Calculated properties

PBEsol run on Hf2TiSnO8 (Immm) finished: energy of mixing from HfTiO4 and HfSnO4 in the Cmmm structure = 17.02 meV/atom, hole mass (harmonic mean over directions) = 1.842 m_e